MACE-MPA-0 (machine-learned potential) run on Hf5TaW2C8 [P2/m] finished: volume = 11.7 Å³ per atom